Simulation summary

| Compound | Symmetry | System | Theory | Remark | Result | observed |
|---|---|---|---|---|---|---|
| Zn4YMg | Immm | - | DFT (r2SCAN) | - | mass density 5.597 g/cm3; average nearest-neighbor distance 2.678 Å; cell parameter a 4.422 Å; unit-cell edge length b 6.675 Å; cell length c 7.533 Å; ⟨dNN⟩ (Mg site, 12-fold coordination) 3.036 Å | - |
| Zn4CdSe2Te3 | R3m | +2% uniaxial strain along [1-100] | r²SCAN+D4 | - | volume per atom 27 A^3/atom | - |
| NbAlPb2O6 | Fm-3m | - | SevenNet-l3i5 (machine-learned potential) | - | volume per atom 13 A^3/atom | - |
| Ca4SSe2Te | P-4m2 | - | PBE0 | - | calculated energy band gap 4.3 eV | - |
| Cu4TaMg | F-43m | - | hybrid DFT (HSE06) | - | calculated energy band gap 0.0 eV | - |
| CdAg2GeSe2S2 | P1 | - | DFT (PBEsol) | - | shear modulus (VRH average) 15.60 GPa; aggregate Young's modulus Y (VRH) 42.75 GPa; polycrystalline Poisson's ratio ν (Hill average) 0.370; isotropic aggregate VP 3.738 km s⁻¹; speed of sound (shear waves, polycrystal) 1.698 km s⁻¹ | - |
| Nb2Pb3O8 | R-3m | - | GW (G0W0 from HSE06) | - | calculated energy band gap 4.3 eV | Nb2Pb3O8 (phase not stated): band gap = 2.72 eV |
| Na4Ta3NbO12 | Im-3m | - | DFT (r2SCAN) | - | volume per atom 12 A^3/atom | - |
| Be2Si2P3Sb | C2 | - | PET-OMat-S (machine-learned potential) | - | volume per atom 19 A^3/atom | - |
| LiIrNb | P-62m | - | DFT (r2SCAN) | - | E_f -0.3 eV/atom | - |
| BiCa2I | R-3m | - | PET-OMAD-S (machine-learned potential) | - | incompressibility 25 GPa | - |
| AgRh2Sc | P4/mmm | - | PET-OMat-S (machine-learned potential) | - | volume per atom 16 A^3/atom | - |
| GaLaSe2 | Pmc2_1 | - | DFT (LDA) | - | directional harmonic mean hole mass ⟨1/mh*⟩⁻¹ 0.351 m0 | - |
| SnTi2CaSrO8 | Cm | - | rigid-ion Morse (force field) | doubtful: the cell is unstable against strain in DFT | shear modulus (VRH average) 39.77 GPa; aggregate Young's modulus Y (VRH) 106.7 GPa; polycrystalline Poisson's ratio ν (Hill average) 0.341; isotropic aggregate VP 6.145 km s⁻¹; speed of sound (shear waves, polycrystal) 3.016 km s⁻¹; θD from elastic constants 421.1 K | - |
| Nb2Li2Se3S | P3m1 | - | DFT (PBEsol) | - | θD from elastic constants 392.1 K | - |
| Al2Ca2Se5 | P-3m1 | - | r²SCAN+D3(BJ) | - | volume per atom 26 A^3/atom | - |